First-principles data

We ran r2SCAN+rVV10 on P63/mmc AgAlO2(10-10) on I-42d AgAlTe2(110) and found that its work of separation is 0.769 J/m2, its minimum interfacial distance is 1.76 Å and its interface dipole is -0.667 eV.